DFT results

Q: What does HSE06 on r²SCAN+rVV10 geometries give for a van der Waals stack of two oppositely oriented SnSe2 monolayers in the AbC AcB arrangement (sites lettered from the bottom, anions in capitals) (remark: not checked against measurements)?
A: The ΔV (electrostatic potential averaged over atomic sites, top layer − bottom layer) is 15.4 mV.

Task: estimate the rev-vdW-DF2 with spin-orbit coupling result for a 0°-aligned BN/BN bilayer (bottom layer Ab, top layer Bc) (at -1% biaxial strain, sites lettered from the bottom, anions in capitals) (remark: not checked against measurements).
Answer: ΔV (electrostatic potential averaged over atomic sites, top layer − bottom layer) 123.3 mV

Q: What does rev-vdW-DF2 with spin-orbit coupling give for a van der Waals stack of two oppositely oriented PtSe2 monolayers in the AbC AcB arrangement (at -4% biaxial strain, sites lettered from the bottom, anions in capitals) (remark: not checked against measurements)?
A: The ΔV (electrostatic potential averaged over atomic sites, top layer − bottom layer) is 65.0 mV.